Calculated properties

The band of the O-H stretch of hydrogen-bonded OH bonded to Ga and In (the higher in wavenumber of 2 such; one mode per cell) at the reacting site before the step O-H* + O-WF5* → (O)2WF4* + HF (earlier: WF6 binds at O-H and loses F as HF) on OH-terminated amorphous InGaZnO4 (6.9 OH nm⁻²) (1.2 nm² cell) was studied in r2SCAN+rVV10 (remark: not checked against measurements; one small patch, and a learned potential made the glass), where its infrared intensity I_⊥ (per cell, field perpendicular to the surface plane) equals 10 km/mol.
The band of the skeletal bend at C bonded to three C and Ru (the higher in wavenumber of 2 such; one mode per cell) at the reacting site after the step Ru(dmbd)(CO)3 → Ru(dmbd)(CO)2* + CO (dmbd = 2,3-dimethylbutadiene) on hydroxyl-covered (0001) face of alpha-Al2O3 with 15.3 bridged OH groups/nm² (1.4 nm² cell) was studied in rev-vdW-DF2 (remark: not checked against measurements; the product may have lower forms), where its infrared intensity I_⊥ (per cell, field perpendicular to the surface plane) equals 0.1 km/mol.
The band of the symmetric N-H stretch of NH2 bonded to Si (one mode per cell) at the reacting site after the step N-H* + HfBr4 → N-HfBr3* + HBr on β-Si3N4(0001) with 6.0 NH2 and 6.0 NH per nm² (1.5 nm² cell) was studied in rev-vdW-DF2 (remark: not checked against measurements; the product may have lower forms), where its infrared intensity I_⊥ (per cell, field perpendicular to the surface plane) equals 1.5 km/mol.
Within rev-vdW-DF2, the band of the O-H stretch of hydrogen-bonded OH bonded to two Hf (the lower in wavenumber of 2 such; one mode per cell) at the reacting site after the step O-H* + O-HfCl3* → (O)2HfCl2* + HCl (earlier: HfCl4 binds at O-H and loses Cl as HCl; one surface proton had also moved) on hydroxylated m-HfO2(001) with 7.6 bridging OH/nm² (1.1 nm² cell) (remark: not checked against measurements; the product may have lower forms) is found to have an infrared intensity I_⊥ (per cell, field perpendicular to the surface plane) of 1.1 km/mol.